Relaxed structures from a DFT study of Mn substituting for Ni at the coincidence interface of Si-terminated NiSi2(111) with Ti-terminated TiN(111)

They can include metastable forms and reference structures, such as a clean host or a free molecule. Learned potentials proposed many of the starting structures, and made any amorphous part.

A slab (MnN36Ni34Si70Ti48, net moment 10.3 μB), relaxed in r2SCAN with the first 45 atoms held:
189
Lattice="9.52 3.2978 0 -7.616 6.5957 0 0 0 36.29" pbc="T T F"
N 3.157 1.159 12.534
N 0.295 1.735 12.628
N 5.086 3.35 12.628
N -3.527 4.989 12.628
N -2.555 2.259 12.672
N 7.907 2.807 12.701
N 2.234 3.922 12.666
N -0.645 4.449 12.701
N -6.39 5.574 12.666
N 4.113 6.116 12.701
N 1.253 6.656 12.745
N -1.605 7.173 12.666
Ti 4.711 1.685 13.67
Ti 1.925 2.243 13.67
Ti -4.781 6.147 13.67
Ti -0.062 0.108 13.814
Ti 3.856 4.473 13.814
Ti -1.939 5.492 13.814
Ti -0.971 2.774 13.925
Ti -3.793 3.373 13.925
Ti 6.619 3.927 13.925
Ti 0.979 4.978 13.91
Ti 2.844 7.257 13.91
Ti -0.063 7.733 13.91
Si 1.121 2.339 15.942
Si 5.196 2.333 15.942
Si -4.462 5.402 15.942
Si 2.997 5.608 15.928
Si -0.526 5.669 15.928
Si 1.288 8.69 15.928
Si -2.555 2.259 15.977
Ni 3.157 1.159 16.403
Ni -0.691 1.114 16.601
Ni -2.496 4.445 16.601
Ni 5.042 4.515 16.601
Ni 1.219 4.474 16.86
Ni 3.159 7.717 16.86
Ni -0.619 7.776 16.86
Si -0.662 3.339 17.449
Si 3.169 3.348 17.356
Si 6.954 3.377 17.449
Si -6.36 6.671 17.356
Si -2.569 6.651 17.356
Si 5.083 6.656 17.449
Si 1.253 6.656 17.575
Mn 1.255 6.657 4.37
Ti -0.025 0.037 6.489
Ti 4.757 1.714 6.488
Ti 1.876 2.269 6.487
Ti -0.962 2.814 6.491
Ti -3.832 3.362 6.492
Ti 6.648 3.9 6.492
Ti 3.775 4.476 6.489
Ti 0.934 5.012 6.537
Ti -1.896 5.562 6.489
Ti -4.78 6.092 6.487
Ti 2.836 7.202 6.537
Ti -0.012 7.754 6.537
N 1.565 0.61 7.64
N 3.476 2.812 7.64
N -3.187 6.652 7.64
N -1.288 1.158 7.651
N 6.323 2.263 7.664
N 0.618 3.349 7.664
N -2.236 3.907 7.651
N -5.086 4.462 7.664
N 5.378 5.009 7.651
N 2.524 5.56 7.678
N -0.331 6.103 7.678
N 1.566 8.304 7.678
Ti 3.157 1.16 8.845
Ti 0.297 1.711 8.876
Ti -2.555 2.259 8.882
Ti 7.91 2.809 8.898
Ti 5.064 3.36 8.875
Ti 2.207 3.909 8.886
Ti -0.649 4.451 8.898
Ti -3.507 5.003 8.875
Ti -6.365 5.558 8.886
Ti 4.113 6.111 8.898
Ti 1.253 6.656 8.922
Ti -1.604 7.203 8.886
N 4.751 1.713 10.136
N 1.88 2.263 10.135
N -4.776 6.098 10.136
N -0.036 0.052 10.158
N -0.971 2.802 10.167
N -3.818 3.359 10.167
N 6.643 3.913 10.167
N 3.794 4.479 10.159
N 0.942 5.01 10.178
N -1.903 5.543 10.158
N 2.834 7.21 10.178
N -0.018 7.748 10.178
Ti 1.559 0.603 11.379
Ti -1.287 1.156 11.449
Ti 6.358 2.26 11.441
Ti 3.474 2.821 11.379
Ti 0.604 3.381 11.44
Ti -2.235 3.908 11.449
Ti -5.106 4.433 11.44
Ti 5.375 5.01 11.449
Ti -3.178 6.649 11.379
Ti 2.515 5.564 11.476
Ti -0.323 6.108 11.477
Ti 1.567 8.294 11.477
Si 3.158 1.159 18.834
Si -0.652 1.152 18.945
Si -2.546 4.459 18.946
Si 5.057 4.464 18.946
Si 1.253 4.465 19.095
Si -0.643 7.753 19.095
Si 3.152 7.751 19.095
Ni 3.188 3.331 19.74
Ni -2.592 6.643 19.741
Ni -6.354 6.695 19.741
Ni -0.673 3.334 19.786
Ni 6.957 3.39 19.787
Ni 5.094 6.648 19.786
Ni 1.254 6.655 19.901
Si 5.066 2.244 20.547
Si 1.264 2.269 20.548
Si -4.472 5.559 20.548
Si -2.554 2.258 20.597
Si -0.677 5.545 20.558
Si 3.18 5.537 20.558
Si 1.259 8.882 20.558
Si -0.66 3.346 22.116
Si 3.176 3.342 22.087
Si 6.963 3.374 22.116
Si -2.575 6.65 22.088
Si -6.355 6.68 22.088
Si 5.079 6.652 22.116
Si 1.255 6.656 22.176
Ni 5.077 2.246 22.89
Ni -2.554 2.259 22.935
Ni 1.258 2.279 22.891
Ni -0.675 5.549 22.882
Ni 3.177 5.538 22.883
Ni -4.476 5.551 22.89
Ni 1.261 8.88 22.882
Si -0.643 1.169 23.686
Si 3.157 1.161 23.662
Si 5.064 4.446 23.686
Si -2.568 4.461 23.686
Si 1.249 4.473 23.676
Si 3.146 7.745 23.675
Si -0.637 7.751 23.674
Si 1.254 2.272 25.228
Si 5.07 2.253 25.227
Si -4.471 5.552 25.227
Si -0.659 5.556 25.219
Si 3.162 5.552 25.219
Si 1.254 8.862 25.219
Si -2.556 2.26 25.25
Ni -0.644 1.168 26.006
Ni 3.157 1.16 25.981
Ni 5.063 4.447 26.006
Ni -2.566 4.461 26.006
Ni 1.25 4.481 26.008
Ni -0.632 7.748 26.004
Ni 3.138 7.742 26.006
Si -0.651 3.363 26.775
Si 3.146 3.358 26.769
Si 6.968 3.353 26.774
Si -6.359 6.648 26.768
Si -2.551 6.665 26.768
Si 5.054 6.656 26.775
Si 1.25 6.656 26.925
Si 3.16 1.155 28.348
Si -0.636 1.145 28.377
Si 5.048 4.448 28.379
Si -2.548 4.47 28.378
Si 1.248 4.58 28.402
Si -0.533 7.695 28.401
Si 3.052 7.678 28.401
Ni 6.976 3.343 29.048
Ni -0.643 3.368 29.048
Ni 3.122 3.361 29.045
Ni -6.349 6.614 29.043
Ni -2.525 6.681 29.044
Ni 5.049 6.651 29.048
Si 1.246 2.223 29.756
Si -2.552 2.256 29.774
Si 5.041 2.28 29.757
Si -4.422 5.562 29.756
Si -0.594 5.586 29.779
Si 3.108 5.581 29.779
Si 1.257 8.795 29.777

A slab (MnN36Ni34Si70Ti48, net moment 10.4 μB), relaxed in r2SCAN with the first 45 atoms held:
189
Lattice="9.52 3.2978 0 -7.616 6.5957 0 0 0 36.29" pbc="T T F"
N 3.157 1.159 12.534
N 0.295 1.735 12.628
N 5.086 3.35 12.628
N -3.527 4.989 12.628
N -2.555 2.259 12.672
N 7.907 2.807 12.701
N 2.234 3.922 12.666
N -0.645 4.449 12.701
N -6.39 5.574 12.666
N 4.113 6.116 12.701
N 1.253 6.656 12.745
N -1.605 7.173 12.666
Ti 4.711 1.685 13.67
Ti 1.925 2.243 13.67
Ti -4.781 6.147 13.67
Ti -0.062 0.108 13.814
Ti 3.856 4.473 13.814
Ti -1.939 5.492 13.814
Ti -0.971 2.774 13.925
Ti -3.793 3.373 13.925
Ti 6.619 3.927 13.925
Ti 0.979 4.978 13.91
Ti 2.844 7.257 13.91
Ti -0.063 7.733 13.91
Si 1.121 2.339 15.942
Si 5.196 2.333 15.942
Si -4.462 5.402 15.942
Si 2.997 5.608 15.928
Si -0.526 5.669 15.928
Si 1.288 8.69 15.928
Si -2.555 2.259 15.977
Ni 3.157 1.159 16.403
Ni -0.691 1.114 16.601
Ni -2.496 4.445 16.601
Ni 5.042 4.515 16.601
Ni 1.219 4.474 16.86
Ni 3.159 7.717 16.86
Ni -0.619 7.776 16.86
Si -0.662 3.339 17.449
Si 3.169 3.348 17.356
Si 6.954 3.377 17.449
Si -6.36 6.671 17.356
Si -2.569 6.651 17.356
Si 5.083 6.656 17.449
Si 1.253 6.656 17.575
Mn -3.49 4.985 4.365
Ti -0.01 0.063 6.492
Ti 4.744 1.689 6.487
Ti 1.883 2.252 6.489
Ti -0.989 2.825 6.489
Ti -3.822 3.36 6.536
Ti 6.641 3.919 6.491
Ti 3.802 4.466 6.49
Ti 0.925 5.015 6.494
Ti -1.921 5.553 6.534
Ti -4.772 6.1 6.528
Ti 2.861 7.211 6.493
Ti -0.017 7.746 6.494
N 6.329 2.258 7.647
N 3.477 2.812 7.64
N 0.62 3.358 7.647
N 2.522 5.563 7.65
N 1.566 8.302 7.65
N 1.559 0.616 7.655
N -1.288 1.159 7.651
N -2.233 3.905 7.68
N -5.097 4.459 7.675
N 5.377 5.001 7.668
N -0.32 6.107 7.667
N -3.187 6.654 7.668
Ti 3.151 1.163 8.862
Ti 0.297 1.714 8.875
Ti -2.556 2.253 8.899
Ti 7.915 2.806 8.88
Ti 5.065 3.357 8.875
Ti 2.209 3.915 8.869
Ti -0.642 4.46 8.897
Ti -3.508 5.003 8.902
Ti -6.375 5.561 8.885
Ti 4.107 6.104 8.897
Ti 1.254 6.657 8.896
Ti -1.593 7.201 8.886
N 4.754 1.709 10.136
N 1.878 2.27 10.135
N -4.784 6.099 10.143
N -0.039 0.056 10.157
N -0.971 2.807 10.168
N -3.822 3.354 10.175
N 6.646 3.906 10.167
N 3.795 4.474 10.158
N 0.947 5.015 10.17
N -1.9 5.544 10.165
N 2.832 7.209 10.171
N -0.011 7.747 10.17
Ti 1.558 0.604 11.382
Ti -1.286 1.155 11.449
Ti 6.359 2.259 11.438
Ti 3.474 2.821 11.379
Ti 0.605 3.381 11.438
Ti -5.108 4.433 11.442
Ti -3.178 6.649 11.383
Ti -2.234 3.908 11.454
Ti 5.375 5.009 11.452
Ti 2.515 5.564 11.472
Ti -0.323 6.109 11.474
Ti 1.567 8.294 11.472
Si 3.158 1.159 18.834
Si -0.652 1.152 18.945
Si -2.546 4.459 18.946
Si 5.057 4.464 18.946
Si 1.253 4.465 19.095
Si -0.643 7.753 19.095
Si 3.152 7.751 19.095
Ni 3.188 3.331 19.74
Ni -2.592 6.643 19.741
Ni -6.354 6.695 19.741
Ni -0.673 3.334 19.786
Ni 6.957 3.39 19.787
Ni 5.094 6.648 19.787
Ni 1.254 6.655 19.901
Si 5.066 2.244 20.547
Si 1.264 2.269 20.548
Si -4.472 5.56 20.548
Si -2.554 2.258 20.598
Si -0.677 5.545 20.558
Si 3.18 5.537 20.558
Si 1.259 8.882 20.558
Si -0.66 3.346 22.116
Si 3.177 3.342 22.088
Si 6.963 3.374 22.116
Si -2.575 6.649 22.088
Si -6.355 6.68 22.088
Si 5.079 6.652 22.117
Si 1.255 6.656 22.176
Ni 5.077 2.246 22.89
Ni -2.554 2.259 22.935
Ni 1.258 2.279 22.891
Ni -0.675 5.549 22.882
Ni 3.177 5.538 22.883
Ni -4.476 5.551 22.891
Ni 1.261 8.88 22.882
Si -0.643 1.169 23.686
Si 3.156 1.161 23.662
Si 5.064 4.446 23.686
Si -2.568 4.461 23.687
Si 1.249 4.473 23.676
Si 3.145 7.745 23.675
Si -0.637 7.751 23.674
Si 1.254 2.273 25.228
Si 5.07 2.253 25.227
Si -4.471 5.552 25.228
Si -0.659 5.556 25.219
Si 3.161 5.552 25.22
Si 1.254 8.862 25.219
Si -2.556 2.26 25.251
Ni -0.644 1.168 26.006
Ni 3.156 1.16 25.98
Ni 5.063 4.447 26.006
Ni -2.567 4.461 26.006
Ni 1.249 4.481 26.008
Ni -0.633 7.748 26.004
Ni 3.138 7.742 26.006
Si -0.651 3.363 26.775
Si 3.146 3.358 26.769
Si 6.967 3.354 26.774
Si -6.36 6.648 26.768
Si -2.551 6.665 26.768
Si 5.054 6.655 26.775
Si 1.25 6.656 26.928
Si 3.16 1.155 28.348
Si -0.636 1.145 28.378
Si 5.049 4.448 28.379
Si -2.549 4.469 28.378
Si 1.249 4.579 28.402
Si -0.533 7.695 28.401
Si 3.053 7.678 28.401
Ni 6.976 3.343 29.048
Ni -0.643 3.368 29.048
Ni 3.122 3.361 29.045
Ni -6.349 6.614 29.043
Ni -2.525 6.681 29.044
Ni 5.05 6.65 29.048
Si 1.247 2.222 29.757
Si -2.551 2.256 29.774
Si 5.041 2.28 29.758
Si -4.422 5.562 29.757
Si -0.595 5.586 29.779
Si 3.109 5.581 29.778
Si 1.257 8.795 29.777

A slab (MnN36Ni34Si70Ti48, net moment 1 μB), relaxed in r2SCAN with the first 45 atoms held:
189
Lattice="9.52 3.2978 0 -7.616 6.5957 0 0 0 36.29" pbc="T T F"
N 3.157 1.159 12.534
N 0.295 1.735 12.628
N 5.086 3.35 12.628
N -3.527 4.989 12.628
N -2.555 2.259 12.672
N 7.907 2.807 12.701
N 2.234 3.922 12.666
N -0.645 4.449 12.701
N -6.39 5.574 12.666
N 4.113 6.116 12.701
N 1.253 6.656 12.745
N -1.605 7.173 12.666
Ti 4.711 1.685 13.67
Ti 1.925 2.243 13.67
Ti -4.781 6.147 13.67
Ti -0.062 0.108 13.814
Ti 3.856 4.473 13.814
Ti -1.939 5.492 13.814
Ti -0.971 2.774 13.925
Ti -3.793 3.373 13.925
Ti 6.619 3.927 13.925
Ti 0.979 4.978 13.91
Ti 2.844 7.257 13.91
Ti -0.063 7.733 13.91
Si 1.121 2.339 15.942
Si 5.196 2.333 15.942
Si -4.462 5.402 15.942
Si 2.997 5.608 15.928
Si -0.526 5.669 15.928
Si 1.288 8.69 15.928
Si -2.555 2.259 15.977
Ni 3.157 1.159 16.403
Ni -0.691 1.114 16.601
Ni -2.496 4.445 16.601
Ni 5.042 4.515 16.601
Ni 1.219 4.474 16.86
Ni 3.159 7.717 16.86
Ni -0.619 7.776 16.86
Si -0.662 3.339 17.449
Si 3.169 3.348 17.356
Si 6.954 3.377 17.449
Si -6.36 6.671 17.356
Si -2.569 6.651 17.356
Si 5.083 6.656 17.449
Si 1.253 6.656 17.575
Mn 1.253 6.656 4.379
Ti -0.025 0.04 6.486
Ti 4.752 1.715 6.491
Ti 1.879 2.267 6.491
Ti -0.968 2.813 6.494
Ti -3.828 3.36 6.494
Ti 6.649 3.907 6.495
Ti 3.776 4.477 6.485
Ti 0.935 5.019 6.532
Ti -1.898 5.563 6.485
Ti -4.778 6.098 6.491
Ti 2.831 7.201 6.532
Ti -0.008 7.752 6.532
N 1.565 0.61 7.64
N 3.476 2.814 7.64
N -3.187 6.653 7.64
N -1.288 1.158 7.652
N 6.322 2.265 7.662
N 0.618 3.349 7.662
N -2.236 3.908 7.652
N -5.086 4.463 7.662
N 5.377 5.01 7.652
N 2.526 5.56 7.682
N -0.334 6.103 7.682
N 1.566 8.308 7.682
Ti 3.157 1.16 8.85
Ti 0.297 1.71 8.875
Ti -2.555 2.26 8.886
Ti 7.91 2.81 8.897
Ti 5.062 3.363 8.875
Ti 2.208 3.91 8.885
Ti -0.649 4.452 8.897
Ti -3.505 5.005 8.875
Ti -6.366 5.56 8.885
Ti 4.113 6.112 8.897
Ti 1.253 6.657 8.925
Ti -1.604 7.204 8.885
N 4.751 1.713 10.135
N 1.881 2.264 10.135
N -4.777 6.098 10.135
N -0.037 0.053 10.158
N -0.971 2.803 10.166
N -3.819 3.36 10.166
N 6.644 3.913 10.166
N 3.795 4.479 10.158
N 0.942 5.01 10.177
N -1.904 5.544 10.158
N 2.834 7.21 10.177
N -0.018 7.749 10.177
Ti 1.558 0.604 11.38
Ti -1.287 1.156 11.45
Ti 6.358 2.26 11.44
Ti 3.474 2.821 11.38
Ti 0.604 3.381 11.44
Ti -2.235 3.908 11.45
Ti -5.106 4.433 11.44
Ti -3.179 6.649 11.38
Ti 5.375 5.01 11.45
Ti 2.515 5.564 11.476
Ti -0.324 6.108 11.476
Ti 1.567 8.295 11.476
Si 3.158 1.159 18.834
Si -0.652 1.152 18.945
Si -2.546 4.459 18.946
Si 5.057 4.464 18.946
Si 1.253 4.465 19.095
Si -0.643 7.753 19.095
Si 3.152 7.751 19.095
Ni 3.188 3.331 19.74
Ni -2.592 6.643 19.741
Ni -6.354 6.695 19.741
Ni -0.674 3.334 19.786
Ni 6.957 3.39 19.787
Ni 5.093 6.648 19.787
Ni 1.253 6.655 19.902
Si 5.066 2.244 20.547
Si 1.264 2.269 20.548
Si -4.472 5.56 20.548
Si -2.555 2.259 20.598
Si -0.677 5.545 20.558
Si 3.18 5.538 20.558
Si 1.258 8.882 20.558
Si -0.661 3.346 22.116
Si 3.176 3.342 22.088
Si 6.963 3.374 22.116
Si -2.576 6.65 22.088
Si -6.355 6.68 22.088
Si 5.079 6.652 22.117
Si 1.254 6.656 22.176
Ni 5.076 2.247 22.89
Ni -2.555 2.259 22.935
Ni 1.257 2.279 22.892
Ni -0.676 5.55 22.882
Ni 3.176 5.539 22.883
Ni -4.476 5.552 22.891
Ni 1.26 8.88 22.882
Si -0.644 1.169 23.686
Si 3.156 1.161 23.662
Si 5.063 4.446 23.687
Si -2.569 4.461 23.687
Si 1.248 4.473 23.676
Si 3.145 7.745 23.676
Si -0.638 7.751 23.674
Si 1.253 2.273 25.228
Si 5.069 2.253 25.227
Si -4.472 5.552 25.228
Si -0.659 5.557 25.219
Si 3.161 5.552 25.22
Si 1.253 8.862 25.219
Si -2.556 2.26 25.251
Ni -0.644 1.169 26.006
Ni 3.156 1.16 25.981
Ni 5.062 4.447 26.007
Ni -2.567 4.461 26.006
Ni 1.248 4.481 26.008
Ni -0.633 7.748 26.004
Ni 3.137 7.742 26.006
Si -0.652 3.363 26.775
Si 3.145 3.358 26.769
Si 6.967 3.354 26.774
Si -6.36 6.648 26.768
Si -2.552 6.665 26.769
Si 5.053 6.656 26.775
Si 1.249 6.657 26.928
Si 3.159 1.155 28.348
Si -0.637 1.145 28.378
Si 5.048 4.449 28.379
Si -2.549 4.47 28.378
Si 1.248 4.579 28.402
Si -0.534 7.696 28.401
Si 3.052 7.678 28.401
Ni 6.976 3.343 29.049
Ni -0.644 3.368 29.049
Ni 3.121 3.361 29.045
Ni -6.35 6.615 29.044
Ni -2.526 6.681 29.044
Ni 5.049 6.651 29.048
Si 1.246 2.223 29.757
Si -2.552 2.257 29.775
Si 5.04 2.28 29.758
Si -4.423 5.562 29.757
Si -0.596 5.586 29.779
Si 3.108 5.581 29.779
Si 1.256 8.795 29.777
